amorphous InGaZnO4, Zn atom (bonded to 5 O; to 4 O without the defect; 2.22 Å from the defect) at interstitial H (charge +1; as a hydroxyl; nearest metals Zn at 2.2 Å, Zn at 2.4 Å, In at 2.5 Å, Ga at 2.7 Å and Ga at 2.8 Å) by LAK on r2SCAN geometries (remark: such values missed their lab check; a learned potential made the glass) -> quadrupole coupling C_Q of ⁶⁷Zn -12.2 MHz